Computed values

When hexagonal barium oxide (BaO) [P63/mmc] (started as wurtzite) is calculated with GW (G0W0@PBEsol), the calculated smallest direct gap is 3.393 eV. As measured, BaO (NaCl type, Fm-3m) has a smallest direct gap of 3.98 eV (single crystal, 2 K, direct gap at X point).